Computed values

| Formula | Space group | Case | Functional | Remark | Result |
|---|---|---|---|---|---|
| SrCaAg | I4mm, tetragonal | (100) face, 7.6 Å thin film | r²SCAN | - | surface energy σ 0.61 J/m^2 |
| CoCu3Al4 | P4/mmm, tetragonal | Zn_Al (next to 6 Al and 8 Cu), 1 of 16 replaced | r²SCAN | - | density of states within about 0.4 eV of the Fermi energy 0.214 states/eV per atom; degree of spin polarisation around E_F -0.92 %; cell spin magnetic moment 2.585 μB; highest spin magnetic moment among all atomic sites 0.830 μB |
| ErSeO3Cl | Pnma | (010) surface, 10.4 Å film | HSE | - | valence band maximum below the vacuum level 8.19 eV |
| Mg2PbF6 | P-31m | (11-20) surface, 10.6 Å film | r²SCAN | - | E_vac − E_CBM 2.19 eV |
| Mg2HgSe3 | Cc | Tl substituting for Hg, 1 in 6 | TM | doubtful: it includes the strain energy of another functional's geometry | substitution energy 0.50 eV |
| Ti2Sn | P63/mmc, hexagonal | Si_Ti (11-fold site), 1 of 24 replaced | GGA-PBEsol | - | substitution energy 1.28 eV |
| Ag2GeSeTe2 | Cm | Pb substituting for Ge, 1 in 6 | DFT-LDA | doubtful: it includes the strain energy of another functional's geometry | substitution energy 0.14 eV |
| Mn2As2O7 (manganese(II) diarsenate) | C2/m, monoclinic | (110) face, 5.2 Å thin film | PBEsol+SOC | not the ground state | highest spin magnetic moment among all atomic sites 4.454 μB; magnitude of the largest atomic orbital magnetic moment 0.000 μB |
| Nb4MoNi | P4/mmm, tetragonal | - | HSEsol | - | calculated band gap E_g 0.00 eV |
| Sr3As2 (tristrontium diarsenide) | P-3m1, trigonal | (0001) face, 20.2 Å thin film | PBEsol+D3(BJ) | doubtful: it includes the strain energy of another functional's geometry | surface energy σ 0.67 J/m^2 |
| Cu2CrSe4 | - | Ga_Cu in a sheet, 1 of 8 replaced | r²SCAN | - | valence band maximum below the vacuum level 5.39 eV |
| In9GaSn2 | Pmmm, orthorhombic | - | PET-OMAD-S (machine-learned potential) | doubtful: it relaxed to a cell whose proportions differ from the given one's by over 8% | atomic volume 25.2 Å³ per atom |
| K2AuP | Cmcm, orthorhombic | Bi_P, 1 of 8 replaced | GLLB-SC | - | calculated maximum gap around the Fermi energy 2.318 eV; calculated energy gap between occupied and unoccupied states 2.318 eV |
| Fr2NaAsBr6 | Fm-3m, cubic | - | GAM | doubtful: it includes the strain energy of another functional's geometry | formation energy from the elements -1.24 eV atom⁻¹ |
| AgSn4 | P4/nbm, tetragonal | (101) face, 4.4 Å thin film | DFT-LDA | - | E_vac − E_F 4.43 eV |
| La3SeS2 | P-3m1, trigonal | - | r²SCAN | - | density of states within about 0.4 eV of the Fermi energy 0.559 states/eV per atom |
| SnGe2 | I41/amd, tetragonal | (001) face, H-passivated thin film, t = 13.5 Å | HSE | - | valence band maximum below the vacuum level 4.76 eV |
| Ag4Al5 | P-1 | (010) surface, 8.5 Å film | r²SCAN | - | surface energy σ 0.92 J/m^2 |
| MgRh2Pt | P4/mmm, tetragonal | Pd_Rh, 1 of 16 replaced | r²SCAN | - | substitution energy -0.24 eV |
| Al2C | P63/mmc, hexagonal | neutral V_C, supercell size: 54 atoms | GGA-PBEsol | - | density of states within about 0.4 eV of the Fermi energy 0.160 states/eV per atom |
| Bi8Se5Cl | R3m, rhombohedral | pair arrangement: intermediate | rSCAN | doubtful: it includes the strain energy of another functional's geometry | defect pairing energy (negative when pairing is favourable) 0.432 eV |
| CuGaSeTe | I212121, orthorhombic | - | PET-OMat-S (machine-learned potential) | - | bulk modulus 52 GPa |
| Bi2O2Se (bismuth oxyselenide) | I4/mmm, tetragonal | In_Bi, 10% In-doped | r²SCAN+D4 | - | calculated maximum gap around the Fermi energy 1.138 eV; calculated energy gap between occupied and unoccupied states 1.138 eV |
| Zr5Sb3 | P63/mcm, hexagonal | neutral V_Zr (8-fold site), supercell size: 32 atoms | GGA-PBEsol | - | density of states within about 0.4 eV of the Fermi energy 0.837 states/eV per atom |
| LiNbO3-type LiReO3 | - | - | HISS | - | density of states within about 0.4 eV of the Fermi energy 0.337 states/eV per atom |
| Ta3VW4 | P4/mmm | - | HSE | - | density of states within about 0.2 eV of the Fermi energy 0.663 states/eV per atom |
| TiRhCuAl | F-43m | Si substituting for Al, 1 in 8 | r²SCAN | - | density of states within about 0.4 eV of the Fermi energy 0.626 states/eV per atom |
| CaCuAs | I41md, tetragonal | - | r²SCAN | - | density of states within about 0.4 eV of the Fermi energy 0.239 states/eV per atom |
| ZnGa5O8 | I-4m2, tetragonal | neutral Zn_Ga (4-fold site), 28-atom host supercell, chemical potentials taken from the elemental phases | SevenNet-l3i5 (machine-learned potential) | - | ΔE_f -1.25 eV |
| Sc2Zr3N4 | P-3m1 | Bi substituting for Sc, 1 in 8 | MACE-MPA-0 (machine-learned potential) | - | substitution energy 7.53 eV |
| CrFe2GaC | P4/mmm, tetragonal | - | PBEsol+DMFT | - | max. long-lived d moment (PM state) 1.287 μB; largest instantaneous d-shell magnetic moment 2.346 μB |
| Hg4SrZn3O8 | R-3m | - | HSE | - | reciprocal of the direction-averaged inverse hole effective mass 1.196 mₑ; ΔE_mix vs. R-3m HgZnO2 and R-3m HgSrO2 58.95 meV per atom |